Simulation summary

| Compound | Space group | System | Method | Remark | Result |
|---|---|---|---|---|---|
| Ag$_2$CuNbO$_4$ | #187 | cell parameters taken from Na$_2$CuNbO$_4$ | DFT-PBEsol | - | mean distance to the nearest neighbour 2.048 Å; mean distance from the Ag site to its 3 nearest neighbours 2.368 Å |
| tin selenide (SnSe) | - | 2D sheet | DFT-PBEsol | - | mean distance to the nearest neighbour 2.691 Å; height between the outermost atoms 2.692 Å; lattice constant a 4.229 Å; lattice constant b 4.232 Å; mean distance from the Sn site to its 5 nearest neighbours 2.932 Å |
| SnO | - | sheet, +3% uniaxial strain along a shortest lattice vector | DFT-r2SCAN | - | mean distance to the nearest neighbour 2.210 Å; height between the outermost atoms 2.351 Å; shortest distance from O to its first shell of neighbours 2.210 Å; longest distance from O to its first shell of neighbours 2.243 Å; transverse strain in the plane -2.904 % |
| boron antimonide (BSb) | - | 2D sheet | DFT-PBE | - | mean distance to the nearest neighbour 2.149 Å; height between the outermost atoms 0.000 Å; lattice constant a 3.722 Å; mean distance from the Sb site to its 3 nearest neighbours 2.149 Å |
| PbZnSe$_2$ | #160 | cell parameters taken from PbCdSe$_2$ | rev-vdW-DF2 | - | mean distance to the nearest neighbour 2.654 Å; mean distance from the Zn site to its 4 nearest neighbours 2.569 Å |
| GeIn$_2$Te$_4$ | - | 2D sheet, both in-plane lattice constants changed by +1.5% | DFT-r2SCAN | - | mean distance to the nearest neighbour 2.926 Å; height between the outermost atoms 10.22 Å; shortest distance from In to its first shell of neighbours 2.883 Å; longest distance from In to its first shell of neighbours 3.208 Å |
| K5SeCl3 | P-62m | on the lattice of K5TeCl3 | DFT (LDA) | - | mean distance to the nearest neighbour 3.001 Å; mean distance from the Se site to its 6 nearest neighbours 3.155 Å |
| ordered HfTe$_{1.5}$S$_{1.5}$ | - | 2D sheet, both in-plane lattice constants changed by +2% | DFT-PBEsol | - | mean distance to the nearest neighbour 2.539 Å; height between the outermost atoms 6.360 Å; shortest distance from S to its first shell of neighbours 2.092 Å; longest distance from S to its first shell of neighbours 2.562 Å |
| ordered GaTe$_{0.25}$Se$_{0.25}$S$_{0.5}$ | - | 2D sheet, both in-plane lattice constants changed by +1% | DFT-r2SCAN | - | mean distance to the nearest neighbour 2.439 Å; height between the outermost atoms 4.812 Å; shortest distance from Ga to its first shell of neighbours 2.396 Å; longest distance from Ga to its first shell of neighbours 2.626 Å |
| Pd4BC | I422 | on the lattice of Ni4BC | DFT-PBEsol | - | mean distance to the nearest neighbour 2.091 Å; mean distance from the Pd site to its 4 nearest neighbours 2.091 Å |
| NaLiSbNbS$_6$ | #146 | [0001] axis strained by +4.5%, remaining dimensions unchanged | DFT-PBE | - | mean distance to the nearest neighbour 2.500 Å; shortest distance from S to its first shell of neighbours 2.362 Å; longest distance from S to its first shell of neighbours 3.084 Å |
| ordered HgTe$_{0.5}$S$_{0.5}$ | #166 | cell parameters taken from In$_2$TeS | DFT-PBEsol | - | mean distance to the nearest neighbour 2.888 Å; mean distance from the Hg site to its 6 nearest neighbours 2.933 Å |
| Y$_2$TlP$_3$ | #187 | cell parameters taken from Y$_2$InP$_3$ | DFT-PBEsol | - | mean distance to the nearest neighbour 2.779 Å; mean distance from the Tl site to its 6 nearest neighbours 2.823 Å |
| ZnIn2S4 | - | sheet, -1.2% biaxial strain in its plane | DFT-PBE | - | mean distance to the nearest neighbour 2.424 Å; height between the outermost atoms 9.822 Å; shortest distance from Zn to its first shell of neighbours 2.252 Å; longest distance from Zn to its first shell of neighbours 2.252 Å |
| RbAu$_5$ | #191 | cell parameters taken from KAu$_5$ | DFT-PBEsol | - | mean distance to the nearest neighbour 2.855 Å; mean distance from the Rb site to its 18 nearest neighbours 3.500 Å |
| Sr$_2$ZrNbO$_6$ | #123 | cell parameters taken from Sr$_2$TiNbO$_6$ | DFT-PBE | - | mean distance to the nearest neighbour 2.156 Å; mean distance from the Zr site to its 6 nearest neighbours 2.014 Å |
| HfZrN2 | P-6m2 | -3% uniaxial strain along [0001], other dimensions held | DFT-r2SCAN | - | mean distance to the nearest neighbour 2.247 Å; shortest distance from N to its first shell of neighbours 2.236 Å; longest distance from N to its first shell of neighbours 2.269 Å |
| SrNbSbS6 | P312 | +3% uniaxial strain along [0001], other dimensions held | DFT (LDA) | - | mean distance to the nearest neighbour 2.494 Å; shortest distance from S to its first shell of neighbours 2.423 Å; longest distance from S to its first shell of neighbours 2.501 Å |
| ScInAl$_2$O$_6$ | #146 | under biaxial strain of +2% in the (10$\bar{1}$0) plane, other dimensions fixed | DFT-PBEsol | - | mean distance to the nearest neighbour 1.944 Å; shortest distance from O to its first shell of neighbours 1.897 Å; longest distance from O to its first shell of neighbours 2.300 Å |
| Sb$_2$SSeI$_2$ | #31 | +1.8% shear deformation between [100] and [001] | PBE+D3(BJ) | - | mean distance to the nearest neighbour 2.761 Å; shortest distance from I to its first shell of neighbours 3.118 Å; longest distance from I to its first shell of neighbours 3.159 Å |
| anatase HfO2 | I41/amd | - | DFT (LDA) | doubtful | mean distance to the nearest neighbour 2.034 Å; lattice constant a 3.946 Å; lattice constant c 10.40 Å; mean distance from the Hf site to its 6 nearest neighbours 2.058 Å |
| trigonal BrHg₂P | P3m1 | same cell size and shape as Hg₂AsBr | DFT-PBE | - | mean distance to the nearest neighbour 2.790 Å; mean distance from the P site to its 6 nearest neighbours 2.785 Å |
| Sn$_4$Ge$_7$Si | #156 | +1.5% shear deformation between [0001] and [11$\bar{2}$0] | DFT-r2SCAN | - | mean distance to the nearest neighbour 2.524 Å; shortest distance from Sn to its first shell of neighbours 2.585 Å; longest distance from Sn to its first shell of neighbours 2.837 Å |
| Bi2S3 | - | sheet, -1% biaxial strain in its plane | DFT-r2SCAN | - | mean distance to the nearest neighbour 2.619 Å; height between the outermost atoms 6.446 Å; shortest distance from Bi to its first shell of neighbours 2.595 Å; longest distance from Bi to its first shell of neighbours 3.141 Å |
| VMgAs | #5 | cell parameters taken from VInAs | DFT-PBEsol | - | mean distance to the nearest neighbour 2.588 Å; mean distance from the Mg site to its first shell of neighbours 3.019 Å |
| Y6ScInN8 | C2/m | +1.8% shear strain between [001] and [010] | DFT-PBE | - | mean distance to the nearest neighbour 2.382 Å; shortest distance from N to its first shell of neighbours 2.323 Å; longest distance from N to its first shell of neighbours 2.466 Å |
| ordered MoS$_{1.5}$Se$_{0.5}$ | #156 | [1$\bar{1}$00] axis strained by +3%, remaining dimensions unchanged | PBE+D3(BJ) | - | mean distance to the nearest neighbour 2.426 Å; shortest distance from S to its first shell of neighbours 2.402 Å; longest distance from S to its first shell of neighbours 2.433 Å |
| HfSnGe$_4$Si$_2$O$_{16}$ | #8 | under biaxial strain of -3% in the (100) plane, other dimensions fixed | DFT-r2SCAN | - | mean distance to the nearest neighbour 1.816 Å; shortest distance from Ge to its first shell of neighbours 1.824 Å; longest distance from Ge to its first shell of neighbours 1.906 Å |
| rutile tin dioxide | #136 | under biaxial strain of +3.6% in the (001) plane, other dimensions fixed | DFT-PBEsol | - | mean distance to the nearest neighbour 2.094 Å; shortest distance from O to its first shell of neighbours 2.094 Å; longest distance from O to its first shell of neighbours 2.155 Å |
| ordered FeW$_{0.5}$Mo$_{0.5}$O$_4$ | #3 | under biaxial strain of +1.6% in the (010) plane, other dimensions fixed | DFT-PBE | - | mean distance to the nearest neighbour 1.908 Å; shortest distance from O to its first shell of neighbours 1.817 Å; longest distance from O to its first shell of neighbours 2.174 Å |
| HfCrN$_2$ | #187 | cell parameters taken from HfWN$_2$ | DFT-PBEsol | doubtful | mean distance to the nearest neighbour 2.170 Å; mean distance from the Cr site to its 6 nearest neighbours 2.106 Å |
| GaS | - | sheet, on the lattice of GaSe | DFT-r2SCAN | - | mean distance to the nearest neighbour 2.389 Å; height between the outermost atoms 4.423 Å; mean distance from the S site to its 3 nearest neighbours 2.389 Å |